Computed values

Q: What does r²SCAN+U give for Mg3VO4 (Cmmm) (at 600 K)?
A: The median heat-carrier MFP is 19 nm, the median velocity of the phonons responsible for heat conduction is 5.1 km/s and the median τ of heat-carrying phonons is 3.3 ps.

Task: estimate the r²SCAN+rVV10 result for Hg2GeSiAs4 (I-4) (at 600 K).
Answer: frequency at 50% cumulative lattice thermal conductivity for 100 nm grains 44 cm-1 and frequency at 90% cumulative lattice thermal conductivity for 100 nm grains 113 cm-1